Simulation summary

* Tm₆Fe₂Al [Immm]: r2SCAN (remark: 4f levels left out) calculated electronic band gap 0.0 eV
* V₅C₂ [C2/c]: r2SCAN calculated electronic band gap 0.0 eV
* Sr₃Ga₂O₆ [I4/mmm]: HSE06 calculated electronic band gap 2.9 eV
* Ta2Te3 [C2/m]: r2SCAN+rVV10 calculated electronic band gap 0.0 eV
* LaInO [P4/nmm]: HSE06 calculated electronic band gap 0.0 eV
* Ti5NbC3 [C2/m]: r2SCAN calculated electronic band gap 0.0 eV
* zinc-blende ZnSe [F-43m]: DD-r2SCANH with spin-orbit coupling calculated electronic band gap 2.7 eV; vs measured: band gap 2.6 eV (300 K)
* Ti₃GeO₈ [C222]: r2SCAN calculated electronic band gap 2.8 eV
* MgZrO₃ [R-3]: HSE06 calculated electronic band gap 6.2 eV
* Al₂Si₂O₇ [C2/c]: r2SCAN calculated electronic band gap 6.1 eV
* SrCu₂S₂ [I4₁/amd]: r2SCAN calculated electronic band gap 2.1 eV
* CuBe₂GaS₄ [I-4]: DD-r2SCANH with spin-orbit coupling calculated electronic band gap 3.7 eV
* AlSiCN [P3m1]: HSE06 calculated electronic band gap 4.4 eV
* dolomite-type BaTi(BO3)2 [R-3]: r2SCAN calculated electronic band gap 2.9 eV
* Pd₆Au₅As [Immm]: r2SCAN calculated electronic band gap 0.0 eV
* D88 Zr₅Si₃: r2SCAN calculated electronic band gap 0.0 eV; vs measured: band gap 0 eV (a metal, no gap)
* Ta4Mo3Fe [Pmmm]: r2SCAN calculated electronic band gap 0.0 eV
* SrGa2O4 [P21/c]: HSE06 calculated electronic band gap 4.9 eV; vs measured: SrGa2O4 (phase not stated): optical gap 4.7 eV (optical absorption)
* V6Ga2N [I4/mmm]: r2SCAN calculated electronic band gap 0.0 eV
* MnN [F-43m]: HSE06 calculated electronic band gap 0.0 eV
* Sr₃ZnNb₂O₉ [P-3m1]: r2SCAN calculated electronic band gap 3.3 eV
* SrGa₂As₂O₇ [R32]: HSE06 calculated electronic band gap 5.4 eV
* BGO (Bi₄Ge₃O₁₂): HSE06 calculated electronic band gap 5.0 eV; vs measured: band gap 4.1 eV (eulytite, 298 K, approximate value)
* In2AlN3 [Cmc21]: r2SCAN+rVV10 calculated electronic band gap 1.4 eV